First-principles data

Calculations on tetragonal ZrCo2Si2 in I4/mmm, No. 139 (+3% (001) biaxial strain) with GGA-PBE (remark: doubtful: it includes the strain energy of another functional's geometry) yield a strain energy of 7.066 meV per atom.

Calculations on chromatite (CrCaO4) (+0.75% (001) biaxial strain) with PET-OMat-S (machine-learned potential) yield a strain energy of 0.575 meV per atom and an average in-plane normal stress (+ tensile, − compressive) of 0.846 GPa.

Calculations on rhombohedral Ni3Co in R-3m, No. 166 (under uniaxial strain of -0.5% in the [0001] direction) with PET-OMat-S (machine-learned potential) yield a strain energy of 0.278 meV per atom and a uniaxial normal stress (compression negative) of -1.677 GPa.

With SevenNet-0 (machine-learned potential), we obtain for trigonal PtLi2C2 in P-3m1, No. 164 (under uniaxial strain of -0.5% in the [11-20] direction) a strain energy of 0.024 meV per atom and a uniaxial normal stress (compression negative) of -0.107 GPa.

Calculations on Si2CN4 in Aea2 (-2.4% biaxial strain in the (001) plane) with GGA-PBEsol yield a strain energy of 16.07 meV per atom and an average in-plane normal stress (+ tensile, − compressive) of -6.228 GPa.

Calculations on InGaAsSb in R3m (-3% biaxial strain in the (0001) plane) with PET-MAD-S 1.6 (machine-learned potential) yield a strain energy of 16.36 meV per atom and an average in-plane normal stress (+ tensile, − compressive) of -3.130 GPa.

With PET-OMAD-S (machine-learned potential), we obtain for hexagonal Bi2CoHf6 in P-62m, No. 189 (+3% biaxial strain in (0001), no Poisson relaxation) a strain energy of 27.06 meV per atom and an average in-plane normal stress (+ tensile, − compressive) of 6.916 GPa.

Calculations on Cu6SnSb in Pmm2 (+3% uniaxial strain along [001], other dimensions held) with PET-OMAD-S (machine-learned potential) yield a strain energy of 4.413 meV per atom and a uniaxial normal stress (compression negative) of 3.218 GPa.

With GGA-PBE, we obtain for tetragonal CuNaSe in P4/nmm, No. 129 (+2.4% (110) biaxial strain) a strain energy of 3.313 meV per atom and an average in-plane normal stress (+ tensile, − compressive) of 1.144 GPa.

With PBE+D3(BJ), we obtain for trigonal Zr2Hf3S10 in P-3m1, No. 164 (shear strain of +3% between the [1-100] and [11-20] directions) a strain energy of 3.522 meV per atom and a shearing stress (τ) of 1.739 GPa.

Calculations on monoclinic GaCoNa2O4 in C2/m, No. 12 (under uniaxial strain of +2.4% in the [010] direction) with GGA-PBEsol yield a strain energy of 4.777 meV per atom and a uniaxial normal stress (compression negative) of 6.488 GPa.

Calculations on rhombohedral NbTa2N3 in R32, No. 155 (-1.6% (10-10) biaxial strain) with DFT-LDA yield a strain energy of 14.68 meV per atom and an average in-plane normal stress (+ tensile, − compressive) of -13.80 GPa.

Calculations on trigonal Zn3MgO4 in P3m1, No. 156 (+2.4% biaxial strain in (11-20), no Poisson relaxation) with GGA-PBEsol yield a strain energy of 12.26 meV per atom and an average in-plane normal stress (+ tensile, − compressive) of 6.631 GPa.

Calculations on scheelite-type CrYO4 (+2% (001) biaxial strain) with PET-OMat-S (machine-learned potential) yield a strain energy of 7.629 meV per atom and an average in-plane normal stress (+ tensile, − compressive) of 4.828 GPa.

With r2SCAN meta-GGA, we obtain for monoclinic AlIn3Sb2As2 in C2, No. 5 (+0.8% (100) biaxial strain) a strain energy of 0.897 meV per atom and an average in-plane normal stress (+ tensile, − compressive) of 0.599 GPa.

Calculations on tetragonal SnSiC2 in P-4m2, No. 115 (under uniaxial strain of +0.8% in the [100] direction) with PET-MAD-S 1.6 (machine-learned potential) yield a strain energy of 0.803 meV per atom and a uniaxial normal stress (compression negative) of 2.547 GPa.

With PET-MAD-S 1.6 (machine-learned potential), we obtain for fluorite-type CoSi2 in Fm-3m (+2.25% shear strain between [110] and [001]) a strain energy of 1.609 meV per atom and a shearing stress (τ) of 1.886 GPa.

Calculations on tetragonal NaO4I in I41/a, No. 88 (under uniaxial strain of +2.4% in the [110] direction) with DFT-LDA yield a strain energy of 1.235 meV per atom and a uniaxial normal stress (compression negative) of 1.181 GPa.

With GGA-PBE, we obtain for trigonal ZrSiC2 in P3m1, No. 156 (ε = +3% along [1-100], all other strain components zero) a strain energy of 9.624 meV per atom and a uniaxial normal stress (compression negative) of 7.551 GPa.

Calculations on monoclinic CuCo in C2/m, No. 12 (under uniaxial strain of +1.6% in the [100] direction) with PET-OMat-S (machine-learned potential) yield a strain energy of 1.413 meV per atom and a uniaxial normal stress (compression negative) of 2.471 GPa.

Calculations on triclinic Mo2GaLiO8 in P-1, No. 2 (-3.6% (010) biaxial strain) with PET-MAD-S 1.6 (machine-learned potential) yield a strain energy of 10.71 meV per atom and an average in-plane normal stress (+ tensile, − compressive) of -3.734 GPa.

Calculations on rhombohedral BiSbSe2Te in R3m, No. 160 (+2.4% biaxial strain in (0001), no Poisson relaxation) with PET-OMAD-S+D3(BJ) (machine-learned potential) yield a strain energy of 9.753 meV per atom and an average in-plane normal stress (+ tensile, − compressive) of 2.255 GPa.

Calculations on Nb2O5 in Pmmn (-3% biaxial strain in the (010) plane) with GGA-PBEsol yield a strain energy of 23.25 meV per atom and an average in-plane normal stress (+ tensile, − compressive) of -9.203 GPa.

With PET-OMat-S (machine-learned potential), we obtain for FeCoB2 in Pmc21 (-3.6% biaxial strain in the (001) plane) a strain energy of 31.27 meV per atom and an average in-plane normal stress (+ tensile, − compressive) of -18.22 GPa.